Formula, Case, Theory, Remark, Result
surface reaction CH3NH* → CH3N* + H* on the Ni-terminated δ-Ni2Si(100) surface (axes b < a < c), -, rev-vdW-DF2, not checked against measurements, reaction energy (each species adsorbed separately) 0.50 eV
gaseous NiF(dmap), name: (1-dimethylamino-2-propoxo)fluoronickel, ωB97M-V//ωB97X-D3(BJ), not checked against measurements; the double hybrid and the other functionals disagree, vertical electron affinity 0.48 eV
amorphous SiO2 with 4.1 OH per nm², "HfCl4 adsorbed on a full inhibitor layer of (3-aminopropyl)triethoxysilane (bound by APTES + H* → SiC7H18NO2* + C2H6O; 1.4 per nm²), less one molecule per cell,, 1.45 nm² cell", rev-vdW-DF2//r2SCAN+rVV10, not checked against measurements; one patch of a glass that a learned potential made; the slab has a lower form, molecular adsorption energy (negative if bound) -1.48 eV
amorphous InGaZnO_x (In/Ga/Zn molar ratio 1/2/1), "In atom (bonded to 6 O; 3.02 Å from the defect) at interstitial H (charge -1; as a hydroxyl; nearest metals Ga at 2.4 Å, In at 2.5 Å, Ga at 2.8 Å, Ga at 2.9 Å and In at 3.0 Å)", r²SCAN, "not checked against measurements; a learned potential made the glass; it may ionize in a larger cell; metals trap two of the electrons, and in HSE06 such forms are almost never as stable as charge +1; includes a lasting rearrangement of the glass; without the cell's charged background, about 0.2 eV higher per unit of positive charge; with the core hole its sign may differ", initial-state In 1s binding-energy shift (relative to its element's mean in the defect-free film) -0.17 eV; initial-state In 1s binding-energy shift (relative to the same atom without the defect) -0.03 eV
an isolated pair of neutral Be and Cd atoms, "lowest electronic state found, classical scattering by the repulsive part of the potential, by centre-of-mass energy", scalar-relativistic LDA, not checked against measurements, momentum-transfer cross section (at 100 eV) 2.35 Å²; momentum-transfer cross section (at 300 eV) 1.29 Å²; momentum-transfer cross section (at 1000 eV) 0.564 Å²; momentum-transfer cross section (at 3000 eV) 0.237 Å²
Al-substituted polar orthorhombic HfO2 with Al on 6.25% of cation sites and 1.56% of the O sites vacant to compensate it, "(001) thin film under +1% epitaxial strain, equal biaxial, one Hf30Al2O63 SQS supercell, single-domain, Cartesian 1 along the longest lattice vector of the polar cell, 3 along +P with fluorite as the zero of polarization", LDA, not checked against measurements, elastic constant C11 323 GPa; elastic constant C22 387 GPa; elastic constant C33 388 GPa; elastic constant C23 129 GPa; elastic constant C13 102 GPa; elastic constant C12 117 GPa
Al(C2H5)3Cl* + Cu* -> Al(C2H5)2Cl* + Cu(C2H5)* step on the Al-terminated θ-CuAl2(001) slab, -, harmonic transition-state theory on r2SCAN+rVV10//rev-vdW-DF2, "the same calculation in rev-vdW-DF2 missed its lab check on barriers; the path may rise further; only an estimate, as no saddle converged", "log10 of the backward rate constant in s⁻¹ (300 °C, per site at unit coverages) 4.5"
reaction CH2CH* + O* → C2H2* + OH* on the Ni(111) surface, -, RPBE//rev-vdW-DF2, -, activation barrier from the separately adsorbed reactants 1.10 eV